Computed values

- bare Ru(0001), reaction Ru(tmm)(CO)3 → C7H5O3Ru* + H* (by C-H scission; Ru(tmm)(CO)3 = tricarbonyl(trimethylenemethane)ruthenium) at a full inhibitor layer of 1,2,4-triazole (bound by triazole → C2H3N3*; 3.8 per nm²), 1.57 nm² cell: r²SCAN+rVV10 Bader charge of the reacting Ru atom at the transition state 0.17 e, Bader charge of the reacting C atom at the transition state -0.38 e, Bader charge of the reacting H atom at the transition state -0.06 e